Simulation summary

Within GGA-PBEsol, the solute Ag on the (111) surface of Cu (Fm-3m) (unreconstructed, with the B step (close-packed, with a triangular microfacet), on the vicinal (332) surface with terraces 11.7 Å wide, one Ag per 7.6 Å of step, with Ag as an adatom on the terrace, in an hcp hollow) is found to have a vertical distance above the unrelaxed terrace plane of 2.01 Å and a minimum Ag-Cu distance of 2.53 Å.